First-principles data

amorphous form of InGaZnO4, O atom (bonded to 1 In and 2 Zn; 3.22 Å from the defect) at an O vacancy holding one H (charge +1; as H on metal; the missing O was bonded to 1 In and 3 Zn; nearest metals Zn at 1.8 Å, Zn at 2.0 Å, In at 2.2 Å, Zn at 2.6 Å and Ga at 3.3 Å); HSE06 on r²SCAN geometries (remark: such values missed their lab check; a learned potential made the glass); nuclear quadrupole coupling constant C_Q of ¹⁷O: 5.53 MHz
α-quartz SiO2, P_Si-H_i associate, charge -1, spin 1/2, about C1 symmetry, nucleus: O with 1 Si at 1.59 Å and 1 P at 1.77 Å, 1.77 Å from the atom with the most spin; r²SCAN on HSE06 geometries (remark: this charge is never the stable one); nuclear quadrupole coupling constant of ¹⁷O: -6.61 MHz; N↑ − N↓ in the atom's Voronoi cell: 0.098 electrons
hydroxylated monoclinic HfO2(-111) with 2.3 terminal OH, 2.3 bridging OH and 2.3 H2O per nm², with O3 adsorbed, molecular adsorption, coverage 0.76 nm⁻²; HSE06-D3//r²SCAN+rVV10 (remark: not checked against measurements); adsorption energy (negative if bound): -0.37 eV
reaction Ru(acac)(CO)* → Ru(acac)* + CO* on Ru(10-11), acac: acetylacetonate; optB88-vdW//rev-vdW-DF2 (remark: the same calculation in rev-vdW-DF2 missed its lab check); forward barrier Ea,fwd, referenced to the adsorbed reactant: 0.46 eV
thiophene adsorbed on bare W(110), molecular adsorption, coverage 0.88 nm⁻²; r²SCAN+rVV10 (remark: at best metastable, as a reacted form is lower in r2SCAN+rVV10); deformation energy of the surface: 0.31 eV; E_def(adsorbate): 2.34 eV; interaction energy between the distorted adsorbate and distorted surface: -5.72 eV; Ec^nl contribution to E_ads: -0.62 eV
reaction Ti(HN(CH3)2)Cp(NH)* → TiCp(NH)* + HN(CH3)2* on N/Ti-terminated TiN(100); RPBE//rev-vdW-DF2 (remark: this method puts whole depositions too far uphill); ΔEr (each adsorbed species calculated separately): -0.38 eV
TaC (#225), vacancy-assisted aluminum migration, on the Ta sublattice, in a pair with one Ta vacancy; DFT (r2SCAN); Bader atomic charge of aluminum in the transition-state configuration: 2.43 e; magnetic moment of Al at the transition state: 0.0 Bohr magnetons; relaxation volume ΔV_rel at the transition state: 3.6 Å³; d_min(Al-C) at the TS: 2.00 Å; d_min(Al-Ta) at the TS: 2.57 Å
clean alpha-Al2O3 (0001), ordered monolayer of the phosphonic acid C6H6F9O3P (R-PO(OH)2 → RPO3H* + H*, R = 1H,1H,2H,2H-perfluorohexyl, H* on a surface anion), areal density 2.56 nm⁻², 1-molecule supercell; rev-vdW-DF2 (remark: protons moved, so the layer isn't quite the equation's product; includes a rearrangement of the surface); total number of gauche linkages in the tails: 0 per cell; ⟨N_bonds⟩ (molecule–surface): 3 per molecule; average O–Al bond length (molecule–surface): 1.82 Å